Computed values

optB88-vdW predicts that a Si-for-Pt substitution (SiPt) (4-fold site) in monoclinic Pd3Pt2NiGe3 [No. 6] (1 in 8) has a density of states N(E) averaged over approximately EF ± 0.4 eV of 0.287 states/eV per atom.
HISS gives a neutral C interstitial (C(i)) in rhombohedral MgY3Sc3Se8 [No. 166] (30-atom cell) a density of states N(E) averaged over approximately EF ± 0.4 eV of 0.237 states/eV per atom.